DFT results

Within r2SCAN+rVV10, a gain peak (mostly the N-H stretch of weakly hydrogen-bonded NH bonded to two Si) in the infrared difference spectrum (after less before, reacting groups only, field normal to the surface, 20 cm-1 line width) of the step N-H* + N-Hf(NH2)3* → (N)2Hf(NH2)2* + NH3 (earlier: HfCl4 binds at N-H and loses Cl as HCl, then NH3 replaces the grafted group's Cl with NH2, releasing HCl (three times)) on β-Si<sub>3</sub>N<sub>4</sub>(0001) surface terminated with 6.0 NH<sub>2</sub> and 6.0 NH per nm² (1.5 nm² surface cell) (remark: not checked against measurements; the product may have lower forms) is found to have a gain in integrated IR intensity per cell, taken as that of one line of matching height of 25 km/mol.